Q: What does HSE06 give for monoclinic aluminum orthoniobate (+3% shear deformation between [100] and [010])?
A: The computed min. direct gap is 5.463 eV, the elastic strain energy is 2.171 meV/atom and the σ_shear is 1.988 GPa.

Task: estimate the PBEsol result for Ag2HgSiS4 (Pmn21).
Answer: imaginary refractive index (193 nm) 1.660

Task: estimate the HSE06 result for tetragonal USbBi (No. 129).
Answer: computed energy gap 0.00 eV

Q: What does M06-2X give for orthorhombic TaLa3S7 (No. 63) (+3% (001) biaxial strain, out-of-plane dimension fixed)?
A: The computed min. direct gap is 4.434 eV.

Q: What does HSE06 give for rhombohedral Ni3Te4 (No. 166) (external pressure of 20 GPa)?
A: The computed energy gap is 0.00 eV.

Q: What does PET-MAD-S 1.6 (machine-learned potential) give for trigonal Ti6O (No. 162) ((11-20) biaxial strain, ε = -2.4%)?
A: The elastic strain energy is 11.91 meV/atom and the mean biaxial stress (tension positive) is -5.261 GPa.

Q: What does PBEsol give for rhombohedral Ni3Pt2Fe3 (No. 160)?
A: The unit-cell edge length a is 2.611 Å, the cell length c is 49.68 Å, the mass density is 12.46 g/cm³ and the average nearest-neighbor distance is 2.494 Å.

Task: estimate the PBEsol result for monoclinic Al5NiCoTi4 (No. 6).
Answer: DOS near E_F (about ±0.4 eV) 0.615 states/eV per atom

Q: What does r2SCAN give for monoclinic Hf2CN (No. 12) (external pressure of 3 GPa)?
A: The unit-cell edge length a is 10.69 Å, the b-axis lattice constant is 3.224 Å, the cell length c is 5.581 Å, the mass density is 13.43 g/cm³, the average nearest-neighbor distance is 2.263 Å and the minimum first-shell distance around C is 2.257 Å.

Task: estimate the r2SCAN result for PdAuBi2 (P-3m1) (at 2 GPa).
Answer: DOS near E_F (about ±0.2 eV) 0.408 states/eV per atom, mean Fermi speed 7.762 10⁵ m/s, G_VRH 23.21 GPa, Hill-averaged Young's modulus 64.60 GPa, elastic constant C11 125.2 GPa and elastic constant C12 94.34 GPa

Q: What does PBEsol give for orthorhombic Hg2PbSSe2 (No. 36)?
A: The cell volume per atom is 30.5 Å³/atom.

Q: What does N12 give for CaIn5O8 (F-43m)?
A: The cell volume per atom is 14.1 Å³/atom.